PET-MAD scaled to r²SCAN, in a cluster expansion on structures that the potential relaxed and DFT didn't gives orthorhombic silver magnesium indium selenide AgMg₂InSe₄ (Pmn2₁) (pair: Ag Mg) a disordering temperature by a learned potential's cluster expansion, scaled to DFT of 740 K, a temperature of full disorder by a learned potential's cluster expansion, scaled to DFT of 1130 K, a share of antisites at 1000 K by a learned potential's cluster expansion, scaled to DFT of 58.3 % and an ordering energy by a learned potential's cluster expansion, scaled to DFT of 20 meV per atom.
PET-MAD scaled to r²SCAN, in a cluster expansion on structures that the potential relaxed and DFT didn't gives trigonal scandium titanium nitride ScTi₂N₃ (P3̄m1) (pair: Sc Ti) a disordering temperature by a learned potential's cluster expansion, scaled to DFT of 500 K, a temperature of full disorder by a learned potential's cluster expansion, scaled to DFT of 520 K, a share of antisites at 1000 K by a learned potential's cluster expansion, scaled to DFT of 66.7 % and an ordering energy by a learned potential's cluster expansion, scaled to DFT of 15 meV per atom.
PET-MAD scaled to r²SCAN, in a cluster expansion on structures that the potential relaxed and DFT didn't predicts that rhombohedral MgTi(BO₃)₂ (R3̄) (pair: Mg Ti) has a disordering temperature by a learned potential's cluster expansion, scaled to DFT of 3500 K, a temperature of full disorder by a learned potential's cluster expansion, scaled to DFT of 3690 K, a share of antisites at 1000 K by a learned potential's cluster expansion, scaled to DFT of 0.0 % and an ordering energy by a learned potential's cluster expansion, scaled to DFT of 47 meV per atom.